## (2×1)-reconstructed Si0.5Ge0.5(100) surface with each dimer atom capped by a single H, band of the antisymmetric C-H stretch of CH3 bonded to N (the higher in wavenumber of 2 such; 3 modes per cell) at the reacting site after the step Si-H* + Hf(NMe2)4 → Si-Hf(NMe2)3* + HNMe2, cell area 1.2 nm²
DFT (PBEsol) results
remark: one random arrangement of the alloy; the product may have lower forms
mean length of the stretching bonds: 1.103 Å

## otherwise hydrogen-terminated Si(110) surface, band of the antisymmetric Si-Cl stretch of Cl bonded to Si (one mode per cell) at the reacting site after the step SiH2Cl2(g) → SiHCl2* + H* (at two bonded surface atoms (bare Si and bare Si)), cell area 1.3 nm²
rev-vdW-DF2 results
remark: the product may have lower forms
mean length of the stretching bonds: 2.076 Å

## hydroxylated MgO(111), with 13.1 bridging OH per nm², band of the Si-O stretch of O bonded to three Mg and Si (one mode per cell) at the reacting site after the step O-H* + SiMe3(NMe2) → O-SiMe3* + HNMe2, cell area 0.9 nm²
rev-vdW-DF2 results
remark: the product may have lower forms
mean length of the stretching bonds: 1.635 Å

## diamond(100)-(2×1), with one H on each dimer atom, band of the C-H stretch of CH bonded to three C (mixed with the motion of the slab's own bonds; 16 modes per cell), cell area 1.0 nm²
DFT (PBEsol) results
mean length of the stretching bonds: 1.106 Å

## bare Ru(0001), band of the symmetric Ru-F stretch of F bonded to three Ru (one mode per cell) at the reacting site before the step F* + BF2* → BF3 (earlier: BF3 dissociates at its bond to F), 1.0 nm² cell
rev-vdW-DF2 results
mean length of the stretching bonds: 2.263 Å

## clean Si0.25Ge0.75(001)-2×1, band of the Si-Si stretch of SiH2 bonded to two Si (mixed with the Si-Si stretch of SiH3 bonded to Si; motion of the slab's own bonds; one mode per cell) at the reacting site after the step Si2H6(g) → Si2H5* + H* (at the two atoms of one dimer (bare Si and bare Si)), cell area 2.5 nm²
DFT (PBEsol) results
remark: the product may have lower forms
mean length of the stretching bonds: 2.342 Å

## OH-terminated α-cristobalite SiO2(101) with 4.9 single Si-OH groups per nm², band of the Si-O stretch of O bonded to Hf and Si (mixed with the symmetric Hf-O stretch of O bonded to Hf and Si; the higher in wavenumber of 2 such; one mode per cell) at the reacting site after the step Hf-O-H* + SiCl4 → Hf-O-SiCl3* + HCl (earlier: HfCl4 binds at O-H and loses Cl as HCl, then H2O replaces the grafted group's Cl with OH, releasing HCl (three times)), cell area 1.6 nm²
rev-vdW-DF2 results
remark: the product may have lower forms
mean length of the stretching bonds: 1.621 Å

## hydroxylated α-Al2O3(0001) (15.3 bridging OH/nm²), band of the Mo-Cl stretch of Cl bonded to Mo (2 modes per cell) at the reacting site after the step O-H* + MoCl5 → O-MoCl4* + HCl, cell area 1.4 nm²
r2SCAN+rVV10 results
remark: the product may have lower forms
mean length of the stretching bonds: 2.336 Å
Cartesian force constant between the bond's two atoms (along the bond): 9.6 eV/Å²